Formula  Space group  Case  Method  Remark  Result
MgTiF6  R-3, no. 148  Ga_Ti, 1 in every 4 substituted  DD-r2SCANH  -  net spin magnetic moment per cell 1 μ_B; maximum local spin moment 0.170 μ_B
BaMgAu2Ga  I-4m2, no. 119  Mg_Au[0], simulation box of 25 atoms  r²SCAN  -  mean outward NN displacement Δr around the defect -0.007 angstrom; maximum displacement of a host atom from its unrelaxed position 0.134 angstrom
Fe3B2(101)  P4/mbm, no. 127  5.0-Å-thick slab  PBEsol  -  average DOS within approximately ±0.2 eV of the Fermi level 0.744 states/eV per atom; near-EF spin polarization -31.59 %; maximum local spin moment 2.406 μ_B
VCrPd14  P4/mmm, no. 123  -  PBEsol+DMFT  -  largest paramagnetic-state d-shell local moment at long times 4.149 μ_B; maximum equal-time d-shell moment 4.266 μ_B
Pt4NiAu(110)  P4/mmm, no. 123  7.8-Å-thick slab  PBEsol  -  net magnetization 0.21 Bohr magnetons per atom
Sc4InSe6  P2_1/m, no. 11  -  PBEsol  -  average DOS within approximately ±0.4 eV of the Fermi level 0.341 states/eV per atom
Ca2NbN3  C2/c, no. 15  -  PBEsol  -  volume per atom 15.1 Å3/atom
MgCd2ZnS4  R3m, no. 160  Zn_Mg[0], simulation box of 32 atoms  r²SCAN  -  mean outward NN displacement Δr around the defect -0.075 angstrom; maximum displacement of a host atom from its unrelaxed position 0.091 angstrom
Zr4NiSi4  C2/m, no. 12  Va_Zr[0] (next to 3 Ni, 6 Si and 5 Zr), supercell size: 27 atoms, reference: pure elements  OFR2  doubtful: it includes the strain energy of another functional's geometry  E_form 3.91 eV
Tl2PdHgCl6(010)  C2/m, no. 12  10.2-Å-thick slab  PBEsol  -  surface energy γ 0.18 J m⁻²
ScCoTiSi2  C2/m, no. 12  -  PBEsol  -  wavenumber of the lowest-lying optical phonon at the Brillouin zone centre (negative if imaginary) 146.5 cm⁻¹
CuAlTe2  I-42d  Pb substituting for Al, 1 in 8  PBEsol  -  energy of substitution 1.29 eV
YAu4  C2/m, no. 12  -  r²SCAN  -  minimum atomic pair distance r_min 2.975 angstrom
Hf2ZrN  Pnna, no. 52  -  PET-MAD-S 1.6 (machine-learned potential)  -  bulk modulus B 128 GPa
Al2NP(110)  Pmc2_1, no. 26  15.1-Å-thick slab  PBEsol  -  CBM depth below vacuum 3.91 eV
Mg14NiSn  Amm2, no. 38  Sn_i[0], supercell size: 32 atoms, reference: pure elements  rVV10  doubtful: it includes the strain energy of another functional's geometry  E_form 0.24 eV
CaRh3Ge2  P6/mmm  -  PBEsol  -  volume per atom 16.8 Å3/atom
Sr2Ca2SbBiO  I4mm  (100) surface, 4.8 Å film  vdW-DF3-opt2  -  ionization energy 3.30 eV
Hf2Zr3S7Se3  Cm, no. 8  isolated sheet, number of layers: 1  rVV10  doubtful  electron band mass 0.48 m0
TaMn2Ge  P4/mmm  Pb substituting for Ta, 1 in 8  LDA  doubtful: it includes the strain energy of another functional's geometry  energy of substitution 3.55 eV
W5Mo4  I4/mmm  -  PBEsol  -  average DOS within approximately ±0.4 eV of the Fermi level 0.551 states/eV per atom
Pb2CdSn2S5  R-3m  (11-20) surface, 6.1 Å film  HSE03  -  calculated Eg 0.21 eV
SnVPtS6  Cm, no. 8  -  rev-vdW-DF2  -  volume per atom 20.0 Å3/atom
CoPt5  Cmmm, no. 65  -  HSE06  -  net magnetization 0.69 Bohr magnetons per atom